Computed values

compound, space group, case, theory, remark, result
cubic SiGe, F4̄3m, "silicon recoil atom, single 15.7 eV recoil event, 4 Ge nearest neighbours, 144-atom supercell at 0 K, initial velocity ~3° from [111] and 3° from the vector to one of those neighbours, aimed to miss the Ge atom 2.4 Å ahead by 0.1 Å", r2SCAN, not checked against measurements, potential energy over the perfect crystal's (at the trajectory's highest frame) 13.39 eV
amorphous Al₂O₃/amorphous InGa₃Zn₂O₈ heterostructure, -, "O atom (bonded to 1 W at 1.88 Å, 1 Ga at 1.94 Å and 1 Zn at 1.96 Å; bonded to the added W; 1.8 Å into the amorphous InGa3Zn2O8 from the interface) at W on Ga's site with added H (charge +4; 2.8 Å into the amorphous InGa3Zn2O8 from the interface) in a stack", r2SCAN ΔSCF on HSE06 geometries, atoms' shifts narrowly missed their lab check; one small model of the interface; includes a wider rearrangement of the stack; a lower structure may be missing, core-level O 1s binding-energy shift (relative to the same atom without the defect) 1.51 eV
CH3CH2CH3 adsorbed on Al/Sc-terminated Al3Sc(111), -, -, RPBE//rev-vdW-DF2, the same calculation in rev-vdW-DF2 missed its lab check, adsorption energy (negative if bound) 0.14 eV; formation energy (against CH4(g) and H2(g)) 1.74 eV
amorphous In-Ga-Zn oxide (In:Ga:Zn = 2:1:1), -, "O atom (bonded to 2 In and 1 Ga; 2.52 Å from the defect) at an O vacancy holding one H (charge +1; as H on metal; the missing O was bonded to 2 Ga and 1 Zn; nearest metals Ga at 1.8 Å, Zn at 1.9 Å, Ga at 2.6 Å, Ga at 2.7 Å and Ga at 3.7 Å)", r2SCAN, such values missed their lab check; a learned potential made the glass, quadrupole coupling C_Q of ¹⁷O 5.35 MHz; field-gradient asymmetry η 0.62
"free-standing HfO₂ slab (parent phase: monoclinic P21/c, orientation: (001), cation layers: 6)", -, "2×1 surface cell, no adsorbates", one-shot HSE06 on r2SCAN+rVV10 orbitals and geometries, not checked against measurements, surface energy (mean of both faces) 1.62 J/m2; energy relative to the bulk monoclinic (P21/c) phase 443.3 meV per cation
c-BP, -, "Crᵢ center, neutral charge state, defect density 1×10²⁰ cm⁻³", HSE06 (partly with r2SCAN force constants) + T-matrix and Boltzmann transport, "the same calculation in r2SCAN missed its lab check; from a small supercell, whose images affect the defect strongly", mean phonon-defect scattering rate (1.5 THz) 0.13 ns⁻¹; mean phonon-defect scattering rate (2 THz) 0.43 ns⁻¹; mean phonon-defect scattering rate (3 THz) 2.5 ns⁻¹; mean phonon-defect scattering rate (4 THz) 9.5 ns⁻¹; mean phonon-defect scattering rate (6 THz) 110 ns⁻¹; mean phonon-defect scattering rate (8 THz) 220 ns⁻¹
formation of SiI₂* and iPr-AMD* from SiI₂N(C(CH₃)(NCH(CH₃)₂))(CH(CH₃)₂)* on δ-Ni₂Si(100) terminated by nickel (unit cell edges b < a < c), -, "iPr-amd: N,N'-diisopropylacetamidinate", optB88-vdW//rev-vdW-DF2, not checked against measurements; a bond is so stretched that an adsorbate may be little more than its pieces, reaction energy (each species adsorbed separately) -0.73 eV
rutile SnO2, P42/mnm, Re on Sn's site, r2SCAN with HSE06 band edges, -, zero phonon line (hole capture at charge +1) 1.87 eV; relaxation energy (hole capture at charge +1) 0.74 eV; mean phonon energy (hole capture at charge +1) 84 meV; lower bound on the Huang Rhys factor (hole capture at charge +1) 8.8; classical barrier to nonradiative capture (hole capture at charge +1) 0.43 eV; emission width at 300 K (hole capture at charge +1) 0.61 eV
perovskite BaTiO₃ with 2 Ta substituting for Ti and 1 Ba vacancy per 8 formula units, -, "lowest-energy config. found, stress = 0, SG Cm, pseudocubic a ≤ b ≤ c", r2SCAN+rVV10, "not checked against measurements; the cell is polar, so this may be a frozen ferroelectric's response; includes local shifts around the defects", ionic polarization from formal charges 17.3 μC/cm²
CCHCH2CCCH2CHC adsorbed on Rh(211), -, -, rev-vdW-DF2, this method missed its lab check, formation energy (against CH4(g) and H2(g)) 7.17 eV
porous organosilica glass (SiCOH) with Me/Si = 2/3 (simulation cell: Si₂₇C₁₈O₄₅H₅₄), -, "reaction Si-CH3 + H2O → Si-OH + CH4 of one molecule with one Si-CH3 bond, one representative site, d(Si–C) = 1.84 Å, attacked Si bound to 3 O + 1 C, leaving C to 3 H + 1 Si, ∠Si–C–X = 111°, 111°, 112°", r2SCAN on r2SCAN+rVV10 geometries, not checked against measurements; the glass is a bond-switching model, energy of the molecule beside the bond before it reacts (relative to the free gas and the empty glass) -0.08 eV
amorphous 2:1:3 indium-gallium-zinc oxide, -, "O atom (bonded to 1 In, 1 Ga and 2 Zn; 3.16 Å from the defect) at an O vacancy holding two H (charge +2; as one H on metal and a hydroxyl; the missing O was bonded to 1 In and 3 Zn; nearest metals Zn at 1.7 Å, Zn at 2.2 Å, Zn at 2.2 Å, In at 2.5 Å and Zn at 3.0 Å)", LAK on r2SCAN geometries, such values missed their lab check; a learned potential made the glass, quadrupole coupling C_Q of ¹⁷O 1.95 MHz